Ca2 Hf1 O6 Si1 (P2_1/c), (012) surface / DFT-r2SCAN / surface energy 1.5 J/m²
Y2RuIr (Fm-3m), (111) surface / DFT-r2SCAN / surface energy 1.6 J/m²
N1 O6 Ta3 (Cm), (20-1) surface / DFT-r2SCAN (remark: may be polar) / surface energy 1.4 J/m²
Co4 Cu3 Hf4 Mg3 Sb7 (R3), (41-50) surface, spin-restricted / DFT-r2SCAN (remark: may be polar) / surface energy 1.4 J/m²